intermetallic PdCd2Au in Fmmm / PET-MAD-S 1.6 (machine-learned potential) (remark: doubtful: the cell and its end members may not have kept one structure) / mixing energy relative to PdAu3 and PdCd3 in the I4/mmm structure: -143.9 meV/atom
intermetallic PdCdAu2 in F222 / WC (remark: doubtful: it includes the strain energy of another functional's geometry) / mixing energy relative to PdAu3 and PdCd3 in the I4/mmm structure: -118.0 meV/atom